Computed values

When ZrNbCoNiSi2 (Pmn21) is calculated with DFT (r2SCAN), the shear modulus is 122 GPa and the Young's modulus is 305 GPa.
We ran DFT (r2SCAN) on a BaLaMgSbO6(011) slab (Pc, monoclinic) and found that its γ_surf is 1.36 J/m².